Crystal, Case, Method, Remark, Result
amorphous InGaZnO4 cooled from the melt at 270 K/ps, "O atom (bonded to 1 In, 1 Ga and 1 Zn; 2.11 Å from the defect) at interstitial H (charge +1; as a hydroxyl; nearest metals Ga at 2.4 Å, Zn at 2.4 Å, Zn at 2.6 Å, Zn at 2.9 Å and Zn at 3.2 Å)", HSE06 on r2SCAN geometries, such values missed their lab check; a learned potential made the glass, C_Q (e²qQ/h) of ¹⁷O -4.01 MHz
amorphous Ga-Zn-O with Ga:Zn = 1:1, "O atom (bonded to 2 Ga and 2 Zn; to 2 Ga and 1 Zn without the defect; 3.07 Å from the defect) at an O vacancy (charge +2; the missing O was bonded to 2 Ga and 1 Zn; nearest metals Ga at 1.9 Å, Ga at 2.0 Å, Zn at 2.2 Å, Zn at 3.1 Å and Ga at 3.2 Å)", DFT-r2SCAN, such values missed their lab check; a learned potential made the glass, C_Q (e²qQ/h) of ¹⁷O 3.06 MHz; asymmetry ηQ of the quadrupole coupling tensor 0.73
amorphous In-Ga-Zn-O (In:Ga:Zn = 1:2:1), "O atom (bonded to 1 In, 1 Ga and 1 Zn; 3.47 Å from the defect) at an O vacancy holding one H (charge +1; as H on metal; the missing O was bonded to 2 In and 1 Ga; nearest metals In at 2.0 Å, In at 2.1 Å, Ga at 3.0 Å, In at 3.3 Å and Zn at 3.3 Å)", HSE06 on r2SCAN geometries, such values missed their lab check; a learned potential made the glass, C_Q (e²qQ/h) of ¹⁷O 5.39 MHz
amorphous In-Ga-Zn oxide (In:Ga:Zn = 2:3:1), "O atom (bonded to 2 In and 1 Ga; 3.86 Å from the defect) at an O vacancy (charge 0; the missing O was bonded to 2 In, 1 Ga and 1 Zn; nearest metals Ga at 1.6 Å, In at 1.7 Å, Zn at 2.1 Å, In at 2.5 Å and In at 3.5 Å)", HSE06 on r2SCAN geometries, such values missed their lab check; a learned potential made the glass, C_Q (e²qQ/h) of ¹⁷O 5.39 MHz
amorphous In-Ga-O with In:Ga = 2:1, "O atom (bonded to 1 In and 2 Ga; 2.81 Å from the defect) at an O vacancy holding two H (charge +2; as one H on metal and a hydroxyl; the missing O was bonded to 3 In and 1 Ga; nearest metals In at 2.1 Å, Ga at 2.1 Å, In at 2.4 Å, In at 2.6 Å and In at 3.3 Å)", DFT-r2SCAN, such values missed their lab check; a learned potential made the glass, C_Q (e²qQ/h) of ¹⁷O 6.09 MHz; asymmetry ηQ of the quadrupole coupling tensor 0.63
amorphous In-Ga-Zn-O (In:Ga:Zn = 4:2:3), "O atom (bonded to 3 In and 1 Ga; 2.77 Å from the defect) at interstitial H (charge -1; as H on metal; nearest metals Zn at 1.6 Å, In at 2.1 Å, In at 2.9 Å, In at 3.0 Å and In at 3.1 Å)", HSE06 on r2SCAN geometries, such values missed their lab check; a learned potential made the glass; usually not the lowest form at this charge, C_Q (e²qQ/h) of ¹⁷O 2.03 MHz
amorphous In-Ga-Zn oxide (In:Ga:Zn = 2:1:1), "O atom (bonded to 2 In, 1 Ga and 1 Zn; to 2 In and 1 Ga without the defect; 3.02 Å from the defect) at interstitial H (charge +1; as a hydroxyl; nearest metals Zn at 2.3 Å, Zn at 2.3 Å, In at 2.6 Å, Ga at 2.8 Å and In at 3.0 Å)", LAK on r2SCAN geometries, such values missed their lab check; a learned potential made the glass, C_Q (e²qQ/h) of ¹⁷O 3.08 MHz
amorphous In-Ga-Zn-O (In:Ga:Zn = 1:3:2), "O atom (bonded to 2 Ga and 1 Zn at 1.81 to 2.02 Å), pristine, quenched model 4", DFT-r2SCAN, such values missed their lab check; a learned potential made the glass, C_Q (e²qQ/h) of ¹⁷O 5.56 MHz; asymmetry ηQ of the quadrupole coupling tensor 0.10
amorphous In-Ga-O with In:Ga = 1:1, "O atom (bonded to 2 In and 1 Ga at 1.83 to 2.12 Å) (the higher in coupling of 2 such), pristine, quenched model 4", HSE06 on r2SCAN geometries, such values missed their lab check; a learned potential made the glass, C_Q (e²qQ/h) of ¹⁷O 5.08 MHz
amorphous In-Ga-Zn-O (In:Ga:Zn = 3:1:1), "O atom (bonded to 3 In and 1 Zn; 3.44 Å from the defect) at an O vacancy holding one H (charge -1; as H on metal; the missing O was bonded to 2 In and 1 Zn; nearest metals Ga at 1.1 Å, Zn at 1.8 Å, Zn at 2.0 Å, In at 3.3 Å and Zn at 3.4 Å)", HSE06 on r2SCAN geometries, "such values missed their lab check; a learned potential made the glass; it may ionize in a larger cell; metals trap two of the electrons, and in HSE06 such forms are almost never as stable as charge +1", C_Q (e²qQ/h) of ¹⁷O -1.93 MHz
Ga2O3 in the amorphous phase, "O atom (bonded to 3 Ga; 3.12 Å from the defect) at an O vacancy (charge +2; the missing O was bonded to 3 Ga; nearest metals Ga at 2.1 Å, Ga at 2.4 Å, Ga at 3.0 Å, Ga at 3.2 Å and Ga at 3.5 Å)", LAK on r2SCAN geometries, such values missed their lab check; a learned potential made the glass; the structure isn't a minimum in HSE06; includes a lasting rearrangement of the glass, C_Q (e²qQ/h) of ¹⁷O 4.71 MHz
amorphous In-Zn-O with In:Zn = 1:2, "O atom (bonded to 2 In and 2 Zn; 3.01 Å from the defect) at an O vacancy (charge +2; the missing O was bonded to 3 In and 2 Zn; nearest metals Zn at 2.2 Å, In at 2.4 Å, In at 2.4 Å, Zn at 2.4 Å and In at 2.6 Å)", HSE06 on r2SCAN geometries, such values missed their lab check; a learned potential made the glass, C_Q (e²qQ/h) of ¹⁷O 1.78 MHz
amorphous In-Ga-Zn oxide (In:Ga:Zn = 2:1:2), "O atom (bonded to 3 In and 1 Ga; 2.86 Å from the defect) at interstitial H (charge +1; as a hydroxyl; nearest metals Ga at 2.3 Å, Ga at 2.3 Å, Zn at 2.7 Å, In at 2.8 Å and Zn at 3.0 Å)", HSE06 on r2SCAN geometries, such values missed their lab check; a learned potential made the glass, C_Q (e²qQ/h) of ¹⁷O -2.46 MHz
amorphous In-Ga-Zn-O (In:Ga:Zn = 1:3:6), "O atom (bonded to 1 Ga and 3 Zn at 1.86 to 2.46 Å), pristine, quenched model 4", LAK on r2SCAN geometries, such values missed their lab check; a learned potential made the glass, C_Q (e²qQ/h) of ¹⁷O -2.83 MHz
amorphous In-Ga-Zn-O (In:Ga:Zn = 3:1:2), "O atom (bonded to 2 In and 1 Ga at 1.83 to 2.14 Å), pristine, quenched model 5", r2SCAN with semicore states, such values missed their lab check; a learned potential made the glass, C_Q (e²qQ/h) of ¹⁷O 4.75 MHz
amorphous Ga-Zn-O with Ga:Zn = 1:2, "O atom (bonded to 1 Ga and 3 Zn at 1.85 to 2.17 Å), pristine, quenched model 2", r2SCAN with semicore states, such values missed their lab check; a learned potential made the glass, C_Q (e²qQ/h) of ¹⁷O 2.39 MHz
amorphous In-Ga-Zn oxide (In:Ga:Zn = 10:1:1), "O atom (bonded to 2 In and 1 Zn; to 3 In without the defect; 3.55 Å from the defect) at interstitial H (charge -1; as a hydroxyl; nearest metals In at 2.4 Å, In at 2.5 Å, In at 2.6 Å, In at 2.7 Å and In at 2.9 Å)", LAK on r2SCAN geometries, "such values missed their lab check; a learned potential made the glass; the structure isn't a minimum in HSE06; it may ionize in a larger cell; metals trap two of the electrons, and in HSE06 such forms are almost never as stable as charge +1; includes a lasting rearrangement of the glass", C_Q (e²qQ/h) of ¹⁷O 4.39 MHz
amorphous In-Ga-Zn-O (In:Ga:Zn = 2:2:1), "O atom (bonded to 2 In and 1 Ga at 1.85 to 2.16 Å), pristine, quenched model 2", DFT-r2SCAN, such values missed their lab check; a learned potential made the glass, C_Q (e²qQ/h) of ¹⁷O 4.46 MHz; asymmetry ηQ of the quadrupole coupling tensor 0.41
amorphous In-Zn oxide (In:Zn = 5:1), "O atom (bonded to 3 In and 1 Zn; 2.82 Å from the defect) at an O vacancy holding one H (charge +1; as H on metal; the missing O was bonded to 4 In; nearest metals In at 2.2 Å, In at 2.3 Å, In at 2.5 Å, In at 2.7 Å and Zn at 2.9 Å)", HSE06 on r2SCAN geometries, "such values missed their lab check; a learned potential made the glass; the sign means little, as η is near 1", C_Q (e²qQ/h) of ¹⁷O -2.04 MHz
amorphous In-Ga-Zn-O (In:Ga:Zn = 1:1:2), "O atom (bonded to 1 In, 1 Ga and 1 Zn; 3.07 Å from the defect) at an O vacancy holding two H (charge +2; as one H on metal and a hydroxyl; the missing O was bonded to 3 In and 1 Zn; nearest metals Zn at 1.9 Å, In at 2.0 Å, In at 2.3 Å, In at 2.9 Å and Zn at 3.7 Å)", HSE06 on r2SCAN geometries, such values missed their lab check; a learned potential made the glass, C_Q (e²qQ/h) of ¹⁷O 6.14 MHz
amorphous In-Ga-Zn oxide (In:Ga:Zn = 2:1:3), "O atom (bonded to 2 In and 2 Zn; to 1 In and 3 Zn without the defect; 3.04 Å from the defect) at an O vacancy holding one H (charge +1; as H on metal; the missing O was bonded to 1 In and 2 Zn; nearest metals Zn at 2.0 Å, Zn at 2.2 Å, In at 2.5 Å, Zn at 3.0 Å and In at 3.1 Å)", DFT-r2SCAN, such values missed their lab check; a learned potential made the glass, C_Q (e²qQ/h) of ¹⁷O -1.65 MHz; asymmetry ηQ of the quadrupole coupling tensor 0.48
amorphous In-Ga-Zn oxide (In:Ga:Zn = 4:1:1), "O atom (bonded to 2 In and 2 Zn at 2.04 to 2.26 Å), defect-free, quenched sample 3", r2SCAN with semicore states, such values missed their lab check; a learned potential made the glass, C_Q (e²qQ/h) of ¹⁷O -2.29 MHz
amorphous Ga-Zn oxide (Ga:Zn = 5:1), "O atom (bonded to 3 Ga at 1.81 to 2.02 Å), defect-free, quenched sample 1", LAK on r2SCAN geometries, such values missed their lab check; a learned potential made the glass, C_Q (e²qQ/h) of ¹⁷O 5.13 MHz
amorphous In-Ga oxide (In:Ga = 1:2), "O atom (bonded to 1 In and 2 Ga; 3.46 Å from the defect) at interstitial H (charge -1; as H on metal; nearest metals Ga at 1.5 Å, Ga at 2.2 Å, Ga at 2.8 Å, Ga at 3.1 Å and Ga at 3.7 Å)", DFT-r2SCAN, such values missed their lab check; a learned potential made the glass; usually not the lowest form at this charge; includes a lasting rearrangement of the glass, C_Q (e²qQ/h) of ¹⁷O 5.45 MHz; asymmetry ηQ of the quadrupole coupling tensor 0.86